Computed values

cubic K2TeBr6 (Fm-3m) (element: Br) was studied in r2SCAN+rVV10, where its field gradient Vzz at Br equals 35.26 10²¹ V/m², its asymmetry η of the gradient at Br equals 0.00, its quadrupole coupling of ⁷⁹Br equals 263.2 MHz and its quadrupole resonance frequency of ⁷⁹Br equals 131.6 MHz.